## alpha-Al2O3 (R-3c), Cl on O's site next to La on Al's site, charge 0, spin 1/2, about C1 symmetry, nucleus: Cl with 3 Al at 2.13 to 2.25 Å and 1 La at 2.61 Å, part of the defect, 2.61 Å from the atom with the most spin
DD-PBE0 on HSE06 geometries results
remark: this charge is never the stable one; the sign means little, as η is near 1
quadrupole coupling eQVzz/h of ³⁵Cl: 16.4 MHz